LDA + Kubo-Greenwood on PBEsol geometries run on CoSi₂ (Fm3̄m, no. 225), random distribution of interstitial carbon, 2.9 per 100 host sites, initial site from a DFT search, static lattice, directionally averaged (remark: not checked against measurements; the interstitials may not be on their most stable site; another site could change it twofold or more) finished: residual (zero-temperature) resistivity = 27.6 μΩ·cm, specific residual resistivity of the defects ρ_0/c = 9.5 μΩ cm per % of sites
r2SCAN meta-GGA run on amorphous Ga-Zn-O with Ga:Zn = 1:1, O atom (bonded to 1 Ga and 2 Zn; 3.65 Å from the defect) at interstitial H (charge +1; as a hydroxyl; nearest metals Zn at 2.3 Å, Zn at 2.3 Å, Ga at 2.4 Å, Zn at 2.5 Å and Ga at 3.0 Å) (remark: such values missed their lab check; a learned potential made the glass) finished: electric quadrupole coupling constant C_Q of the O-17 nucleus = 6.15 MHz, quadrupolar asymmetry = 0.47